First-principles data

formula	symmetry	case	theory	remark	result
CaHfPt<sub>2</sub>	Amm2, orthorhombic	(010) slab, 8.5 Å film	LDA	-	electronic DOS in a window of about ±0.2 eV centered on the Fermi energy 0.650 states/eV per atom
L11 PtPd	-	-	LDA	-	electronic DOS in a window of about ±0.2 eV centered on the Fermi energy 1.961 states/eV per atom; mean magnitude of the group velocity on the Fermi surface 3.292 10⁵ m/s
WMoN	I-4m2	(100) surface, 6.3 Å film	GGA-PBEsol	-	electronic DOS in a window of about ±0.2 eV centered on the Fermi energy 0.619 states/eV per atom
MnP-type PtSi	-	(001) slab, 11.9 Å film	RPBE	-	electronic DOS in a window of about ±0.2 eV centered on the Fermi energy 0.291 states/eV per atom
GdSb	Fm-3m, cubic	-	GGA-PBE	doubtful	electronic DOS in a window of about ±0.2 eV centered on the Fermi energy 0.156 states/eV per atom; spin polarization P close to the Fermi level 8.92 %
CoPtSi<sub>2</sub>	Pmc2<sub>1</sub>, orthorhombic	(010) slab, 17.7 Å film	r²SCAN	-	electronic DOS in a window of about ±0.2 eV centered on the Fermi energy 0.264 states/eV per atom
YSb	-	(001)-oriented slab, about 12 Å thick	GGA-PBEsol	-	electronic DOS in a window of about ±0.2 eV centered on the Fermi energy 0.150 states/eV per atom
HfZrCN	Pmn21	(100) surface, 8.1 Å film	r²SCAN+D3(BJ)	-	electronic DOS in a window of about ±0.2 eV centered on the Fermi energy 0.434 states/eV per atom